Calculated properties

Task: estimate the PBEsol+D3(BJ) result for CaHgSe₂ in R3̄m.
Answer: average electron effective mass 0.10 mₑ